Formula; Space group; Case; Method; Remark; Result; expt.
CoNi2Cu3Al6; Cmmm, No. 65; gold dopant on a nickel site, substituted fraction x = 1/4; MACE-MPA-0 (machine-learned potential); -; substitution energy 1.1 eV; -
Mg2SiO4 (magnesium orthosilicate); Cmc21, No. 36; tantalum dopant on a magnesium site (4-fold site), substituted fraction x = 1/12; GW (G0W0 from r2SCAN); doubtful; theoretical maximum gap around the Fermi energy 3.366 eV; undoped Mg2SiO4 (forsterite, Pnma): band gap = 7.8 eV
Y2RhPt5; Pbam, No. 55; neutral platinum monovacancy (site 1 of 3), 32-atom supercell, elemental reference states; r2SCAN+SOC; doubtful: it includes the strain energy of another functional's geometry; formation energy 1.7 eV; -
Ta3GeN; Cmcm, No. 63; -; hybrid DFT (HSE06); -; density of electronic states g(E) within roughly 0.4 eV on either side of the Fermi level 0.326 states/eV per atom; -
InAl2P3; Cc, No. 9; -; DFT-PBEsol; -; volume 22 Å3/atom; -
K2NiF4-type potassium tetrafluorocobaltate(II); -; (001) facet, 13.0 Å thick film; DFT (LDA); -; γ_surf 0.3 J/m2; -
Sr5AgO6; C2/m, No. 12; (010) facet, 15.8 Å thick film; DFT (r2SCAN); -; density of electronic states g(E) within roughly 0.2 eV on either side of the Fermi level 0.261 states/eV per atom; -
Pb2SnSe3; Cmmm; (010) surface, 9.1 Å film; WC; doubtful: it includes the strain energy of another functional's geometry; γ_surf 0.3 J/m2; -
V5Mo4Rh; P4/mmm; (101) surface, 8.9 Å film; DFT-PBEsol; -; electron work function 3.8 eV; -
BaZnCr2O8; R-3, No. 148; -; DFT (r2SCAN); -; "theoretical maximum gap around the Fermi energy 2.908 eV; theoretical electronic gap between occupied and empty levels 2.908 eV"; -
cation-ordered rocksalt lithium orthoniobate; -; manganese dopant on a lithium site, substituted fraction x = 1/12; LDA+U; -; "total spin moment ms of the cell 4 μ_B; highest spin moment of any atom 4.345 μ_B"; -
CrRh2; I41/amd, No. 141; (001) facet, 16.9 Å thick film; DFT-PBEsol; -; "average nearest-neighbor distance 2.606 Å; separation of the film's two opposite outermost atomic planes 15.04 Å; min. internuclear distance 2.586 Å"; -
In2GaAsSb2; I-4m2, No. 119; lead dopant on an indium site, substituted fraction x = 1/10; MACE-MPA-0 (machine-learned potential); -; substitution energy 0.7 eV; -
TaNb2C3; P4/nmm, No. 129; -; PET-OMAD-S (machine-learned potential); -; bulk modulus B 282 GPa; -
SrPdNiGa5; Imm2, No. 44; (010) facet, 17.8 Å thick film; vdW-DF3-opt1; -; density of electronic states g(E) within roughly 0.2 eV on either side of the Fermi level 0.406 states/eV per atom; -
Sc10Ga3As3; P-62m, No. 189; silicon dopant on a gallium site, substituted fraction x = 1/6; DFT (r2SCAN); -; "unit-cell edge length a 7.928 Å; c lattice constant 5.883 Å; mean dopant–neighbour distance over the 11 closest atoms 2.982 Å; lattice volume change on a per-atom basis -0.528 %"; -
NbMoAl6; C2/m, No. 12; (010) facet, 3.9 Å thick film; DFT-PBEsol; -; "density of electronic states g(E) within roughly 0.2 eV on either side of the Fermi level 0.923 states/eV per atom; highest spin moment of any atom 0.000 μ_B"; -
Co2PtNi2; -; (001) surface slab, t_film ≈ 8 Å, surface ∥ parent {110}_tet, Pd replacing the outermost Co; DFT (LDA); -; total magnetic moment per atom 0.7 μ_B/atom; -
AuCu3Sn4; P-3m1; (10-10) surface, 7.2 Å film; DFT (r2SCAN); -; γ_surf 0.8 J/m2; -
Ti4CuBi2; I4/mcm, No. 140; (100) facet, 10.5 Å thick film; DFT (r2SCAN); -; density of electronic states g(E) within roughly 0.2 eV on either side of the Fermi level 1.204 states/eV per atom; -
BaPdSn3; I4mm, No. 107; (100) facet, 7.3 Å thick film; BEEF-vdW; -; electron work function 3.8 eV; -
CdHg4Se4Te; I-4m2; -; DFT-PBEsol; -; "arithmetic mean of the Voigt and Reuss shear moduli 13.91 GPa; VRH-averaged elastic modulus E 38.16 GPa; C11 74.25 GPa; C12 31.49 GPa; C13 44.18 GPa; C33 58.13 GPa"; -
ordered Ag2HgSi0.5Ge0.5STe3; Cm, No. 8; -; DFT-PBEsol; -; excess enthalpy over a mechanical mixture of Cm Ag2HgGeSTe3 and Cm Ag2HgSiSTe3 0.146 meV atom⁻¹; -
Pd5Te; C2/m; (010) surface, 11.9 Å film; HSEsol; -; density of electronic states g(E) within roughly 0.2 eV on either side of the Fermi level 0.432 states/eV per atom; -